First-principles data

[HSE06] ordered Ga0.875Al0.125As (F-43m), Cr-for-Al substitution (Cr_Al), ordered alloy (remark: this method missed its lab check on levels): E_ZPL (electron capture, initial charge 0) = 0.83 eV, relaxation energy for electron capture in charge state 0 = 0.13 eV, mean energy of the phonons coupled to electron capture by a center of charge 0 = 25 meV, lower bound on the Huang–Rhys factor S for electron capture in charge state 0 = 5.1, classical activation energy for non-radiative electron capture by a centre of charge 0 = 0.96 eV, luminescence peak if a centre of charge 0 captures an electron radiatively = 0.70 eV
[r2SCAN] YAl3N4 (Cm), Nb-for-Al substitution (Nb_Al), atomically ordered alloy, substitution at the 2a Wyckoff site, 4 neighbouring N atoms, average site–N distance 1.95 Å: shortest Nb–N separation, defect charge +2 = 1.90 Å, distance of the Nb atom from the lattice site, charge +2 = 0.15 Å, shortest Nb–N separation, defect charge +1 = 2.01 Å, distance of the Nb atom from the lattice site, charge +1 = 0.24 Å, shortest Nb–N separation, defect charge 0 = 2.07 Å, distance of the Nb atom from the lattice site, charge 0 = 0.27 Å